Computed values

## gas-phase reaction Al(C2H5)2(CH3) → Al(C2H5)(CH3) + C2H5
a collision-limit estimate on ωB97M-V//PBE0-D3(BJ) with Lindemann falloff results
remark: not checked against measurements
log10 of an upper bound on the rate constant in s⁻¹ (300 °C, in 100 Pa of N2): -10.4

## gas-phase reaction Cu(acac)2 → Cu(CH3C(O)CHCO)(acac) + CH3, acac: acetylacetonate
a collision-limit estimate on ωB97M(2)//PBE0-D3(BJ) with Lindemann falloff results
remark: not checked against measurements
log10 of an upper bound on the rate constant in s⁻¹ (300 °C, in 100 Pa of N2): -4.5

## gas-phase reaction C2H6 → 2 CH3
a collision-limit estimate on PBE0-D3(BJ) with Lindemann falloff results
remark: not checked against measurements
log10 of an upper bound on the rate constant in s⁻¹ (300 °C, in 100 Pa of N2): -16.8

## gas-phase reaction Al(N(CH3)2)2I → Al(N(CH3)2)2 + I
a collision-limit estimate on PBE0-D3(BJ) with Lindemann falloff results
remark: not checked against measurements
log10 of an upper bound on the rate constant in s⁻¹ (300 °C, in 100 Pa of N2): -15.2

## gas-phase reaction Al(iPr-amd)Cl2 → Al(CH3)Cl2 + CH3CH(CH3)NCNCH(CH3)CH3, iPr-amd: N,N'-diisopropylacetamidinate
transition-state theory on r2SCAN-D4//PBE0-D3(BJ) with Lindemann falloff results
remark: the same calculation in ωB97M-V missed its lab check on main-group rates; the saddle lies below the separated products; a bond opens before this saddle, over an unknown barrier
log10 of an upper bound on the rate constant in s⁻¹ (300 °C, in 100 Pa of N2): -7.7

## gas-phase reaction AlH(CH3)F → AlH(CH3) + F
a collision-limit estimate on r2SCAN-D4//PBE0-D3(BJ) with Lindemann falloff results
remark: not checked against measurements
log10 of an upper bound on the rate constant in s⁻¹ (300 °C, in 100 Pa of N2): -42.6

## the gas-phase reaction CH3N(CH3)CH2C(CH3)O → CH3C(CH2)O + N(CH3)2
a collision-limit estimate on ωB97M(2)//PBE0-D3(BJ) with Lindemann falloff results
remark: not checked against measurements
log10 of an upper bound on the rate constant in s⁻¹ (300 °C, in 100 Pa of N2): -8.0

## the gas-phase reaction SiCl3OCH3 → SiCl3OCH2 + H
a collision-limit estimate on ωB97M(2)//PBE0-D3(BJ) with Lindemann falloff results
remark: not checked against measurements
log10 of an upper bound on the rate constant in s⁻¹ (300 °C, in 100 Pa of N2): -20.4

## the gas-phase reaction AlH(CH3)Br → Al(CH3)Br + H
a collision-limit estimate on PBE0-D3(BJ) with Lindemann falloff results
remark: not checked against measurements
log10 of an upper bound on the rate constant in s⁻¹ (300 °C, in 100 Pa of N2): -13.6

## the gas-phase reaction POF3 → PF2O + F
a collision-limit estimate on r2SCAN-D4//PBE0-D3(BJ) with Lindemann falloff results
remark: not checked against measurements
log10 of an upper bound on the rate constant in s⁻¹ (300 °C, in 100 Pa of N2): -35.4

## gas-phase reaction Al(N(CH3)2)3 → Al(CH3NCH2)(N(CH3)2)2 + H
a collision-limit estimate on CCSD(T)//PBE0-D3(BJ) with Lindemann falloff results
remark: not checked against measurements
log10 of an upper bound on the rate constant in s⁻¹ (300 °C, in 100 Pa of N2): -16.5

## gas-phase reaction SiI3CH2CHCH2 → SiI2CH2CHCH2 + I
a collision-limit estimate on CCSD(T)//PBE0-D3(BJ) with Lindemann falloff results
remark: not checked against measurements
log10 of an upper bound on the rate constant in s⁻¹ (300 °C, in 100 Pa of N2): -9.7

## gas-phase reaction Al(hfac)Cl2 → Al(hfac)Cl + Cl, hfac: hexafluoroacetylacetonate
a collision-limit estimate on CCSD(T)//PBE0-D3(BJ) with Lindemann falloff results
remark: not checked against measurements
log10 of an upper bound on the rate constant in s⁻¹ (300 °C, in 100 Pa of N2): -22.2

## gas-phase reaction Ru(dmpd)2 → Ru(CH3C(CH2)CHC(CH2)CH2)(dmpd) + H, dmpd: 2,4-dimethylpentadienyl
a collision-limit estimate on ωB97M(2)//PBE0-D3(BJ) with Lindemann falloff results
remark: not checked against measurements
log10 of an upper bound on the rate constant in s⁻¹ (300 °C, in 100 Pa of N2): -18.5

## gas-phase reaction [CH3][N]1[SiH]2[N]([CH3])[C]12[CH3] → [CH3][N]1[SiH]2[N][C]12[CH3] + CH3
a collision-limit estimate on ωB97M-V//PBE0-D3(BJ) with Lindemann falloff results
remark: not checked against measurements
log10 of an upper bound on the rate constant in s⁻¹ (300 °C, in 100 Pa of N2): -7.6

## gas-phase reaction Al(CH3CH(CH3)O)I2 → Al(CH3CHO)I2 + CH3
a collision-limit estimate on ωB97M(2)//PBE0-D3(BJ) with Lindemann falloff results
remark: not checked against measurements
log10 of an upper bound on the rate constant in s⁻¹ (300 °C, in 100 Pa of N2): -14.7